Computed values

| formula | case | method | remark | trap energy E$_T$ − E$_V$ for the +1/0 transition, with respect to the a-ZrO$_2$ valence band [eV] |
|---|---|---|---|---|
| oxygen vacancy with incorporated nitrogen near the interface between amorphous ZrO$_2$ and the amorphous Al$_2$O$_3$ beneath it | depth in a-Al$_2$O$_3$ = 0.1 Å, relative to interface 1 | hybrid DFT (HSE06) | one site in one model; a metastable level; this method missed its lab check | 2.90 |